Computed values

* amorphous Al2O3 on an amorphous InGaZn4O7 substrate, In atom (bonded to 6 O at 2.04 to 2.25 Å; 2.6 Å from the defect's centre; 2.0 Å into the amorphous InGaZn4O7 from the interface) at interstitial H (charge +1; 2.1 Å into the amorphous InGaZn4O7 from the interface) in a stack: HSE06 (remark: one small model of the interface) IAO atomic charge of indium in the electronic ground state 1.18 e
* amorphous HfO2 on amorphous In2O3, In atom (bonded to 5 O at 2.03 to 2.24 Å; 2.9 Å from the defect's centre; 2.5 Å into the amorphous In2O3 from the interface) at an O vacancy with added NH (charge +5; spin moment 1 μB; 1.3 Å into the amorphous In2O3 from the interface) in a stack: HSE06 (remark: one small model of the interface; includes a wider rearrangement of the stack; atoms move off their sites; the passivant doesn't stay bonded at the defect) IAO atomic charge of indium in the electronic ground state 1.25 e